{"formula": "CrNbO₆Sr₂", "sg": "P6₃/mmc, No. 194", "xc": "r2SCAN+U", "calculated density [g/cm3]": 5.47, "energy above the lowest-energy combination of other phases [meV/atom]": 35}
{"formula": "Al₂IrSi₂", "sg": "C2/m, No. 12", "xc": "r2SCAN meta-GGA", "smallest zone-centre mode Grüneisen parameter γ_i (ω > 50 cm⁻¹)": -0.60, "Grüneisen constant of the highest-wavenumber vibration at the Brillouin zone centre": 1.73, "frequency shift per unit pressure of the highest Gamma-point phonon [cm⁻¹ per GPa]": 5.23, "maximum zone-center phonon frequency without the nonanalytic correction [cm-1]": 440, "pressure derivative of the highest Raman-active phonon frequency [cm⁻¹ per GPa]": 5.23, "bulk modulus from hydrostatic compression [GPa]": 146}
{"formula": "BaNiO₅Tm₂", "sg": "Pnma, No. 62", "xc": "r2SCAN meta-GGA", "rigidity modulus [GPa]": 80, "E [GPa]": 203}
{"formula": "AlYZn₁₁", "sg": "Imm2, No. 44", "case": "(010) surface plane", "xc": "r2SCAN meta-GGA", "surface energy γ [J/m^2]": 1.1}
{"formula": "BiKO₅Sr₂", "sg": "Immm, No. 71", "xc": "HSE06 hybrid DFT", "theoretical smallest direct band-gap energy E_g,dir [eV]": 2.88}
{"formula": "Mg₂NiO₈Ta₂", "sg": "C2/c, No. 15", "case": "(201̄) surface plane", "xc": "r2SCAN meta-GGA", "surface energy γ [J/m^2]": 1.3}
{"formula": "K4GeSe4", "sg": "P-43n", "xc": "r2SCAN+rVV10", "rigidity modulus [GPa]": 10, "E [GPa]": 27}
{"formula": "Na₂NbO₁₂PSi₂Ti", "sg": "Cc, No. 9", "xc": "PBE0", "low-frequency dielectric constant": 12}
{"formula": "AuRbTe", "sg": "P6₃/mmc, No. 194", "xc": "r2SCAN meta-GGA", "T_vis (daylight, 10 nm thick film) [%]": 67, "localized surface plasmon resonance quality factor −ε_1/ε_2 at 633 nm": 0.00, "optical reflectivity at a wavelength of 633 nm [%]": 22, "absolute reflectance anisotropy between polarizations at 633 nm [points]": 12}
{"formula": "Al₃CuRu₂", "sg": "Cmmm, No. 65", "xc": "r2SCAN meta-GGA", "median-to-maximum ratio of the plasma frequencies along the three principal axes": 0.94, "solar absorptance α_s (flat surface) [%]": 47, "T_vis (daylight, 200 nm thick film) [%]": 0.00, "localized surface plasmon resonance quality factor −ε_1/ε_2 at 555 nm": 0.00, "optical reflectivity at a wavelength of 555 nm [%]": 48, "absolute reflectance anisotropy between polarizations at 555 nm [points]": 11}
{"formula": "As₄BaKZn₄", "sg": "P4/mmm, No. 123", "xc": "r2SCAN+rVV10", "rigidity modulus [GPa]": 17, "E [GPa]": 45}
{"formula": "InIrSc₂", "sg": "P4/mmm, No. 123", "xc": "r2SCAN meta-GGA", "V/N [Å³/atom]": 20}
{"formula": "Nb₃Rh₇", "sg": "Cmmm, No. 65", "case": "(111) surface plane", "xc": "r2SCAN meta-GGA", "surface energy γ [J/m^2]": 2.6}
{"formula": "SbSe₄Te", "sg": "P2/m, No. 10", "xc": "rev-vdW-DF2", "net magnetization [μ_B/atom]": 0.0}
{"formula": "Hf3AlC4", "sg": "Pm-3m", "xc": "r2SCAN meta-GGA", "energy width of the hyperbolic regime [eV]": 0.00, "chroma in the L*a*b* color space": 6, "CIELAB L*": 70, "colour coordinate a*": 3, "color coordinate b*": 5, "lowest of the three principal plasma energies [eV]": 4.63}
{"formula": "I-copper tungsten sulfide", "xc": "r2SCAN+rVV10", "net magnetization [μ_B/atom]": 0.0}